compound	case	functional	remark	thermodynamic threshold (T = 0 K) [eV]
gas-phase dissociative ionization e⁻ + IrCp(C2H4) → IrCp⁺ + C2H4 + 2 e⁻	-	r2SCAN-D4//ωB97X-D3(BJ)	not checked against measurements	9.59
electron-impact ion-pair formation from gas-phase PHCl$_2$ giving PHCl⁺ and Cl⁻	-	B2GP-PLYP-D3(BJ)//ωB97X-D3(BJ)	not checked against measurements	8.79
gas-phase dissociative ionization e⁻ + InMe(acac) → InMe + acac⁺ (rearranged) + 2 e⁻	acac: acetylacetonato	r2SCAN-D4//ωB97X-D3(BJ)	not checked against measurements	10.97
the gas-phase dissociative electron attachment e⁻ + CHFBr2 → CHFBr + Br⁻	-	CCSD(T)//ωB97X-D3(BJ)	not checked against measurements	-0.52
the gas-phase dissociative electron attachment e⁻ + CH3CF=CH2 → CH2=CF⁻ + CH3	parent molecule: 2-fluoropropene	B2GP-PLYP-D3(BJ)//ωB97X-D3(BJ)	not checked against measurements	3.03
dissociative electron capture by InCl$_2$(NH$_2$) in the gas phase giving InCl$_2$ + NH$_2$⁻	-	CCSD(T)//ωB97X-D3(BJ)	not checked against measurements	2.26
gas-phase dissociative ionization e⁻ + ZrCp(NH2)2 → ZrCp(NH2) + NH2⁺ + 2 e⁻	-	B2GP-PLYP-D3(BJ)//ωB97X-D3(BJ)	not checked against measurements	15.44
the gas-phase ion-pair formation e⁻ + IrFCl3 → IrCl3⁺ + F⁻ + e⁻	-	B2GP-PLYP-D3(BJ)//ωB97X-D3(BJ)	not checked against measurements; a ground state's spin is unsure	9.02
CF$_2$Cl⁺ formation from an isolated CF$_2$ClCF$_2$Cl molecule (e⁻ + CF$_2$ClCF$_2$Cl → CF$_2$Cl + CF$_2$Cl⁺ + 2e⁻)	parent molecule: 1,2-dichlorotetrafluoroethane	B2GP-PLYP-D3(BJ)//ωB97X-D3(BJ)	this method's mean absolute error is over its lab check's limit	12.16
gas-phase DEA channel TaF$_5$(thf) + e⁻ → F⁻ + TaF$_4$(thf)	thf: tetrahydrofuran	PBE0-D3(BJ)//ωB97X-D3(BJ)	not checked against measurements	2.98
F⁻ production by DEA to gas-phase SiF$_2$BrI with SiFBrI as the neutral fragment	-	ωB97M-V//ωB97X-D3(BJ)	not checked against measurements	3.22
dissociative (e,2e) reaction of gas-phase CuBr leading to Br⁺ and atomic Cu	-	CCSD(T)//ωB97X-D3(BJ)	not checked against measurements; includes a large, rough spin-orbit shift	14.95
gas-phase dissociative ionization e⁻ + SiH3(iBu) → SiH2(iBu)⁺ + H + 2 e⁻	-	r2SCAN-D4//ωB97X-D3(BJ)	not checked against measurements	10.54
gas-phase dissociative ionization e⁻ + HfCl3(NMe2) → HfCl3 + NMe2⁺ + 2 e⁻	-	PBE0-D3(BJ)//ωB97X-D3(BJ)	not checked against measurements; a ground state's spin is unsure; the ion is taken intact, though it has a lower isomer	12.78
the gas-phase dissociative ionization e⁻ + Au(CO) → Au⁺ + CO + 2 e⁻	-	B2GP-PLYP-D3(BJ)//ωB97X-D3(BJ)	not checked against measurements	9.87
the gas-phase ion-pair formation e⁻ + AlMe(OH2) → Al(OH2)⁺ + CH3⁻ + e⁻	-	PBE0-D3(BJ)//ωB97X-D3(BJ)	not checked against measurements	8.14